DFT results

orthorhombic Rh3Cu3Ni2 intermetallic (Amm2) | DFT (PBEsol) (remark: doubtful) | net moment: 0.14 μB per atom